First-principles data

optB86b-vdW predicts that rhombohedral Ba₂IrCu (space group R3m) has an E_form of -0.17 eV/atom. r2SCAN+rVV10 gives Mg2BiI (space group I-42d) an E_form of -0.50 eV/atom. DFT (r2SCAN) gives 1T-Ta₂CS₂ an E_form of -1.06 eV/atom. DFT (r2SCAN) gives hexagonal Ge₂Ta₉S₆ (space group P6̄2m) an E_form of -0.76 eV/atom. DFT (r2SCAN) gives triclinic LiCa₂ICl₄ (space group P1̄) an E_form of -2.37 eV/atom. DFT (r2SCAN) gives RuTaO5 (space group P2/m) an E_form of -2.00 eV/atom. DFT (r2SCAN) gives rhombohedral Zn₃In₂O₆ (space group R3m) an E_form of -1.65 eV/atom. HSE06+D3 predicts that rhombohedral IrSiTe₃ (space group R3̄) has an E_form of -0.30 eV/atom. r2SCAN+rVV10 predicts that monoclinic Sr₃P₂H₄ (space group C2/m) has an E_form of -0.78 eV/atom. r2SCANh gives HgCdP8 (space group P-1) an E_form of -0.06 eV/atom. r2SCAN+D4 gives orthorhombic BiOF (space group Pbcm) an E_form of -1.99 eV/atom. DFT (r2SCAN) gives monoclinic Dy₂O₃ an E_form of -3.88 eV/atom. As measured, Dy2O3 (Ia-3) has a formation enthalpy of -1863.1 kJ/mol (298 K). DFT (r2SCAN) gives V6Mo5Ru (space group Immm) an E_form of -0.21 eV/atom. r2SCAN+rVV10 predicts that orthorhombic LiY(CN₂)₂ (space group Pbcn) has an E_form of -0.90 eV/atom. r2SCAN+rVV10 gives tetragonal Gd₃Si₆N₁₁ (space group P4bm) an E_form of -1.57 eV/atom. r2SCAN+rVV10 predicts that tetragonal SnTe₃ (space group P4/mmm) has an E_form of -0.09 eV/atom. DFT (r2SCAN) predicts that rhombohedral LiZnAsO₄ (space group R3) has an E_form of -1.77 eV/atom. r2SCAN+rVV10 predicts that monoclinic Pb₁₇BiTi₆O₃₆ (space group Cm) has an E_form of -1.77 eV/atom. r2SCAN+rVV10 predicts that rhombohedral LiAlTe₂ (space group R3) has an E_form of -0.69 eV/atom. DFT (r2SCAN) gives orthorhombic Fe₂O₃ (space group Pbca) an E_form of -1.65 eV/atom. In experiments on Fe2O3 (hematite, R-3c), the formation enthalpy is -196.5 kcal/mol, or -1.704 eV/atom (298 K). DFT (r2SCAN) gives Y3BiO3 (space group Pm-3n) an E_form of -2.98 eV/atom. DFT (r2SCAN) gives cubic Cd₆HfO₈ (space group Fm3̄m) an E_form of -1.70 eV/atom. r2SCAN+U gives brownmillerite-type Sr₂FeScO₅ an E_form of -3.01 eV/atom. r2SCAN+rVV10 predicts that rhombohedral RaTiO₃ (space group R3m) has an E_form of -3.37 eV/atom. DFT (r2SCAN) predicts that tetragonal SrCa₂Ru₂Al₂B (space group P4/mmm) has an E_form of -0.41 eV/atom. r2SCAN+rVV10 gives tetragonal LaAgSb₂ (space group P4/nmm) an E_form of -0.86 eV/atom. DFT (r2SCAN) gives cubic NbMnCo₂ (space group Fm3̄m) an E_form of -0.23 eV/atom. DFT (r2SCAN) predicts that MgRuSi (space group P4/nmm) has an E_form of -0.51 eV/atom. DFT (PBEsol) gives orthorhombic Nb₂SiB₂ (space group Pmmn) an E_form of -0.75 eV/atom. DFT (r2SCAN) gives monoclinic KNaAc₂N₄H₄ (space group Cm) an E_form of -0.74 eV/atom. DFT-LDA predicts that Sc2Hf6N7 (space group Fm-3m) has an E_form of -2.09 eV/atom. r2SCAN+rVV10 gives trigonal RbY₂AsTe₂ (space group P3̄m1) an E_form of -1.68 eV/atom.